First-principles data

intermetallic Co4Pd3Fe2 (space group No. 12) was studied in GGA-PBEsol (remark: without LO-TO splitting), where its top optical phonon equals 260 cm-1.
Sm6TaO12 (samarium tantalum oxide) (space group No. 148) was studied in SevenNet-l3i5 (machine-learned potential) (remark: without LO-TO splitting), where its top optical phonon equals 689 cm-1.
Within PET-MAD-S 1.6 (machine-learned potential), ordered InP0.5Sb0.5 (space group No. 26) (remark: without LO-TO splitting) is found to have a top optical phonon of 309 cm-1.
Si3ZrO8 (space group No. 111) was studied in GGA-PBEsol (remark: without LO-TO splitting), where its top optical phonon equals 921 cm-1.
Within MACE-MPA-0 (machine-learned potential), intermetallic TaWCo3Al3 (space group No. 25) (remark: without LO-TO splitting) is found to have a top optical phonon of 374 cm-1.
Within PET-OMat-S (machine-learned potential), Ni7Ag (space group Fmm2) (remark: without LO-TO splitting) is found to have a top optical phonon of 300 cm-1.
intermetallic Ti3MoMn4 (space group No. 69) was studied in SevenNet-0 (machine-learned potential) (remark: without LO-TO splitting), where its top optical phonon equals 292 cm-1.
Within GGA-PBEsol, BaTaP2 (space group R-3m) (remark: without LO-TO splitting) is found to have a top optical phonon of 356 cm-1.
Sr2CdSeO6 (space group No. 225) was studied in SevenNet-0 (machine-learned potential) (remark: without LO-TO splitting), where its top optical phonon equals 686 cm-1.
Ti5ZnSi2 (space group I4/mmm) was studied in PET-OMAD-S (machine-learned potential) (remark: without LO-TO splitting), where its top optical phonon equals 359 cm-1.
Ru6Al5Ge (ruthenium aluminum germanide) (space group No. 65) was studied in PET-MAD-S 1.6 (machine-learned potential) (remark: without LO-TO splitting), where its top optical phonon equals 365 cm-1.
Within GGA-PBEsol, CsAcSe2 (cesium actinium selenide) (space group No. 194) (remark: without LO-TO splitting) is found to have a top optical phonon of 164 cm-1.